Calculated properties

ordered Ga0.4Al0.6As (space group No. 1)
functional: DFT (PBEsol)
cell length a: 4.023 Å
lattice parameter b: 4.023 Å
cell parameter along the c axis: 16.57 Å

Ni2PAsS2 (space group No. 4)
functional: DFT (PBE)
mean density of states in a window of roughly ±0.4 eV centred on EF: 0.519 states/eV per atom

MoNbSe4 (space group No. 8), freestanding sheet, 1L nanosheet
functional: PBE+D3(BJ)
mean distance to the closest neighbouring atom: 2.552 Å
vertical height h between the lowest and highest atoms: 3.384 Å
cell length a: 3.362 Å
lattice parameter b: 5.824 Å

Ni2AsBi (space group No. 187), (11-20) surface, film 7.6 angstroms in thickness
functional: DFT (PBE)
remark: doubtful: it includes the strain energy of another functional's geometry
surface formation energy: 0.70 J/m²

BiZn (space group No. 61), (001) surface, film 8.3 angstroms in thickness
functional: DFT (PBE)
surface formation energy: 0.17 J/m²

Ga3ScIn2N6 (space group No. 8)
functional: DFT (PBEsol)
remark: doubtful: the cell and its end members may not have kept one structure
energy of mixing ΔE_mix (reference states: InGa2N3 and InSc2N3, both in space group Cm): 24.88 meV atom⁻¹

In3NPAs (space group No. 156), Ge incorporated on the As sublattice (Ge_As), on 1 of 9 sublattice sites
functional: DFT (PBEsol)
mean density of states in a window of roughly ±0.4 eV centred on EF: 0.123 states/eV per atom

NiSi2 (space group No. 225), (110) surface, film 11.4 angstroms in thickness
functional: PET-OMat-S (machine-learned potential)
surface formation energy: 1.10 J/m²

PtPdSi (space group C2/m), (100) surface, 9.8 Å film
functional: optB88-vdW
mean density of states in a window of roughly ±0.2 eV centred on EF: 0.334 states/eV per atom

Al4GaP3As2 (space group No. 160), (11-20) surface, film 3.9 angstroms in thickness
functional: DFT (PBEsol)
surface formation energy: 0.72 J/m²

ScAl3N4 (space group Cm), (010) surface, 4.8 Å film
functional: PET-OMat-S (machine-learned potential)
surface formation energy: 1.83 J/m²

CdSrBa2Ge4Si (space group No. 8)
functional: DFT (PBEsol)
mean bond length at the Sr site for 6-fold coordination: 3.317 Å
mean bond length at the Ba site for 6-fold coordination: 3.348 Å